We ran diffusion Monte Carlo on cohesion (with LDA's fixed nodes, against r2SCAN+rVV10) on trigonal B₂PS (space group P-3m1, no. 164) and found that its cohesive energy correction ΔE_coh from diffusion quantum Monte Carlo is -0.19 eV per atom.